r2SCAN+rVV10 run on Si(100)-(2×1) with one Si–OH and one Si–H per dimer and all Si–OH sites along the same edge of the row, (cyclopentadienyl)tris(dimethylamido)hafnium adsorbed, 1.18 nm² cell finished: shortest distance from the molecule's N to the surface's H = 1.78 Å